Calculated properties

We ran PBEsol on a neutral vacancy on the rubidium sublattice (V_Rb) (7-fold site) in F6Rb3Rh [P-1, #2] (30-atom cell, from the pure elements) and found that its E_form is 3.2 eV. When a neutral indium antisite on the arsenic site (In_As) in AsC2InTa4 [P-6m2, #187] (32-atom cell, from the pure elements) is calculated with MACE-MPA-0 (machine-learned potential), the E_form is 1.5 eV.